Relaxed structures from a DFT study of gaseous CrCp(CO)2(NO); name: dicarbonyl(cyclopentadienyl)(nitrosyl)chromium

They can include metastable forms and fragments. An ion may have rearranged or come apart. Learned potentials proposed many of the starting structures.

The neutral form of CrCp(CO)2(NO) (7 C, 1 Cr, 5 H, 1 N and 3 O atoms, singlet), relaxed in ωB97X-D3(BJ):
17
pbc="F F F"
Cr -0.004 -0.412 -0.483
C 1.354 0.653 0.879
C 0.386 -0.041 1.648
C -0.903 0.472 1.313
C -0.717 1.497 0.335
C 0.67 1.606 0.065
H 2.429 0.48 0.895
H 0.592 -0.831 2.369
H -1.852 0.158 1.743
H -1.506 2.092 -0.124
H 1.132 2.288 -0.648
C -0.201 -2.219 -0.067
O -0.29 -3.328 0.201
C -1.519 -0.445 -1.569
O -2.442 -0.434 -2.247
N 1.049 -0.692 -1.731
O 1.822 -0.845 -2.582

The cation of CrCp(CO)2(NO) (7 C, 1 Cr, 5 H, 1 N and 3 O atoms, charge +1, doublet), relaxed in ωB97X-D3(BJ):
17
pbc="F F F"
Cr 0.112 -0.593 0.155
C -1.309 1.076 -0.087
C -0.603 0.903 -1.302
C 0.787 1.12 -1.035
C 0.928 1.441 0.339
C -0.361 1.387 0.938
H -2.389 0.99 0.043
H -1.042 0.667 -2.272
H 1.598 1.066 -1.763
H 1.865 1.657 0.854
H -0.586 1.583 1.987
C -1.371 -1.65 1.038
O -2.185 -2.229 1.552
C 0.417 -1.941 -1.327
O 0.612 -2.683 -2.147
N 1.339 -1.228 1.168
O 2.189 -1.565 1.858

The anion of CrCp(CO)2(NO) (7 C, 1 Cr, 5 H, 1 N and 3 O atoms, charge -1, doublet), relaxed in ωB97X-D3(BJ):
17
pbc="F F F"
Cr -0.022 -0.412 -0.451
C 1.374 0.765 0.892
C 0.437 0.042 1.682
C -0.868 0.531 1.387
C -0.733 1.53 0.38
C 0.651 1.685 0.088
H 2.451 0.6 0.867
H 0.678 -0.745 2.398
H -1.802 0.183 1.828
H -1.549 2.088 -0.081
H 1.075 2.35 -0.664
C -0.221 -2.184 -0.144
O -0.383 -3.323 0.058
C -1.472 -0.614 -1.514
O -2.422 -0.763 -2.177
N 1.19 -0.604 -1.777
O 1.617 -1.128 -2.771

The neutral form of Cr(CO)2(NO) (2 C, 1 Cr, 1 N and 3 O atoms, quartet), relaxed in ωB97X-D3(BJ):
7
pbc="F F F"
Cr -0.142 0.065 -0.022
C -0.363 0.896 -1.877
O -0.44 1.343 -2.913
C -1.271 -0.182 1.665
O -1.854 -0.344 2.62
N 1.493 -0.651 0.192
O 2.577 -1.127 0.335

The cation of Cr(CO)2(NO) (2 C, 1 Cr, 1 N and 3 O atoms, charge +1, quintet), relaxed in ωB97X-D3(BJ):
7
pbc="F F F"
Cr 0.028 0.188 0.027
C 1.248 -1.41 0.902
O 1.881 -2.211 1.355
C -1.57 -0.694 -1.189
O -2.389 -1.127 -1.812
N 0.315 2.069 0.283
O 0.487 3.186 0.433

The anion of Cr(CO)2(NO) (2 C, 1 Cr, 1 N and 3 O atoms, charge -1, triplet), relaxed in ωB97X-D3(BJ):
7
pbc="F F F"
Cr 0.305 -0.13 0.066
C -0.54 0.651 -1.492
O -1.131 1.133 -2.368
C -1.298 0.121 1.123
O -2.304 0.314 1.671
N 1.931 -0.813 0.391
O 3.038 -1.276 0.608

The neutral form of CrCp(CO)2 (7 C, 1 Cr, 5 H and 2 O atoms, quartet), relaxed in ωB97X-D3(BJ):
15
pbc="F F F"
Cr -0.776 -0.163 -0.134
C 1.362 -0.377 -0.824
C 1.059 1.005 -0.737
C 0.758 1.306 0.625
C 0.877 0.11 1.376
C 1.226 -0.942 0.478
H 1.626 -0.921 -1.731
H 1.059 1.718 -1.562
H 0.49 2.288 1.016
H 0.705 0.004 2.447
H 1.406 -1.982 0.748
C -2.285 0.892 -0.67
O -3.188 1.522 -0.988
C -1.841 -1.753 -0.047
O -2.478 -2.705 0.003

The cation of CrCp(CO)2 (7 C, 1 Cr, 5 H and 2 O atoms, charge +1, quintet), relaxed in ωB97X-D3(BJ):
15
pbc="F F F"
Cr -0.798 -0.105 -0.035
C 0.921 1.041 0.83
C 0.973 1.187 -0.571
C 1.124 -0.121 -1.135
C 1.246 -1.065 -0.07
C 1.082 -0.358 1.142
H 0.801 1.845 1.559
H 0.889 2.12 -1.129
H 1.206 -0.349 -2.2
H 1.403 -2.139 -0.177
H 1.11 -0.785 2.146
C -2.061 -0.519 -1.681
O -2.702 -0.739 -2.574
C -2.232 -0.031 1.523
O -2.963 0.017 2.371

The anion of CrCp(CO)2 (7 C, 1 Cr, 5 H and 2 O atoms, charge -1, triplet), relaxed in ωB97X-D3(BJ):
15
pbc="F F F"
Cr -0.743 -0.168 -0.123
C 1.443 -0.352 -0.81
C 1.125 1.029 -0.731
C 0.828 1.336 0.627
C 0.963 0.144 1.386
C 1.326 -0.907 0.496
H 1.695 -0.901 -1.718
H 1.095 1.732 -1.565
H 0.532 2.313 1.011
H 0.783 0.041 2.457
H 1.497 -1.949 0.769
C -2.333 0.573 -0.64
O -3.402 0.957 -0.965
C -1.972 -1.523 -0.09
O -2.838 -2.326 -0.103
